low-density amorphous InGaZnO₄ (5.24 g/cm³), O atom (bonded to 2 In and 2 Ga; to 2 In and 1 Ga without the defect; 3.88 Å from the defect) at an O vacancy holding one H (charge -1; as H on metal; the missing O was bonded to 1 Ga and 2 Zn; nearest metals Zn at 1.3 Å, Zn at 1.6 Å, Ga at 1.7 Å, In at 3.1 Å and Zn at 3.5 Å) by r2SCAN (remark: not checked against measurements; a learned potential made the glass; metals trap two of the electrons, and in HSE06 such forms are almost never as stable as charge +1; without the cell's charged background, about 0.2 eV higher per unit of positive charge; with the core hole its sign may differ) → initial-state O 1s binding-energy shift (relative to its element's mean in the defect-free film) 0.01 eV, initial-state O 1s binding-energy shift (relative to the same atom without the defect) 0.09 eV